Computed values

## ordered Ba₀.₂Sr₀.₈O (I4/m, No. 87)
PBEsol, quasi-harmonic to first order results
mean linear thermal expansion at 300 K by PBEsol: 13.8 10⁻⁶/K
mean linear thermal expansion from 300 to 1000 K by PBEsol: 14.6 10⁻⁶/K
mean Grüneisen parameter at 300 K by PBEsol: 1.69
thermal pressure coefficient at 300 K by PBEsol: 3.61 MPa/K

## CsKLu₂O₄ (P2/m, No. 10)
r2SCAN+rVV10 results
volume: 16.4 Å³ per atom

## LuPaO4 (Pmmn)
HSE results
computed least direct gap: 4.62 eV

## Li₃SbS₃ (R3c, No. 161)
HSE results
computed band gap: 3.30 eV

## MgAl₂O₄ (R3m, No. 160)
HSE results
magnetic moment: 0.00 μB per atom

## TlPb₂ScS₄ (Cmmm, No. 65)
HSE results
computed least direct gap: 1.82 eV

## Sm2SCl4 (C2/c)
GGA-PBE results
remark: 4f moments left out
magnetic moment: 0.00 μB per atom

## YMn₂P₂ (I4/mmm, No. 139)
r²SCAN results
magnetic moment: 0.00 μB per atom

## Pt₂ZrAl (P6₃/mmc, No. 194)
r²SCAN results
density: 12.30 g/cm³
cohesive energy: 6.40 eV/atom
states at Fermi level: 0.57 per eV per atom

## Lu₃TeS₂Br₃ (P2₁/m, No. 11)
r2SCAN+D4 results
remark: the crystal is unstable
energy to give off solid Br: 2.24 eV per Br atom

## Cs₂BaSrCl₆ (Fm3̄m, No. 225)
HSE results
computed least direct gap: 6.14 eV

## Mg₃Cr₂ReO₈ (P4̄m2, No. 115)
r²SCAN results
volume: 10.1 Å³ per atom

## Ti₆N (P3̄1c, No. 163)
r²SCAN results
volume: 15.4 Å³ per atom

## BiAu₃F₆ (Im3̄m, No. 229)
r²SCAN results
volume: 30.3 Å³ per atom

## CsBaBi (F4̄3m, No. 216)
r2SCAN+rVV10 results
shear modulus: 5 GPa
Young's modulus: 13.6 GPa

## perovskite RbVF₃
HSE results
computed least direct gap: 4.30 eV
density: 4.34 g/cm³